According to GW (G0W0 from PBE), HgSb2Se2Cl2 (space group #12) has a calculated minimum direct energy gap of 1.719 eV.